Computed values

Task: estimate the DFT-r2SCAN result for Sn2AuPd9 in #123.
Answer: ρλ figure of merit along the worst transport axis 13.9 ×10⁻¹⁶ Ω m²

Task: estimate the DFT-r2SCAN result for W14VNb in #65.
Answer: ρλ figure of merit along the worst transport axis 10.6 ×10⁻¹⁶ Ω m²

Task: estimate the DFT-r2SCAN result for ZrSc2As2 in #127.
Answer: ρλ figure of merit along the worst transport axis 33.3 ×10⁻¹⁶ Ω m²

Q: What does DFT-r2SCAN give for CaGe2 in P63mc?
A: The ρλ figure of merit along the worst transport axis is 140 ×10⁻¹⁶ Ω m².

Task: estimate the DFT-r2SCAN result for Al4Ga3PdLa2 in #115.
Answer: ρλ figure of merit along the worst transport axis 52.9 ×10⁻¹⁶ Ω m²

Q: What does DFT-r2SCAN give for Sc6HfZr2 in C2/m?
A: The ρλ figure of merit along the worst transport axis is 24.6 ×10⁻¹⁶ Ω m² and the current spin polarization is 0.0 %.

Task: estimate the DFT-r2SCAN result for In10Ca7 in #166.
Answer: ρλ figure of merit along the worst transport axis 35.8 ×10⁻¹⁶ Ω m²

Q: What does DFT-r2SCAN give for CrW2 in #139?
A: The ρλ figure of merit along the worst transport axis is 9.22 ×10⁻¹⁶ Ω m².

Task: estimate the r2SCAN+rVV10 result for FrYbTe2 in R-3m.
Answer: ρλ figure of merit along the worst transport axis 421 ×10⁻¹⁶ Ω m²

Task: estimate the DFT-r2SCAN result for Au8Ag2Sc in #12.
Answer: ρλ figure of merit along the worst transport axis 19.0 ×10⁻¹⁶ Ω m²

Q: What does DFT-r2SCAN give for InTi3N in #65?
A: The ρλ figure of merit along the worst transport axis is 31.6 ×10⁻¹⁶ Ω m² and the current spin polarization is 3 %.

Task: estimate the DFT-r2SCAN result for Nb2AlSb3 in P-4m2.
Answer: ρλ figure of merit along the worst transport axis 80.5 ×10⁻¹⁶ Ω m²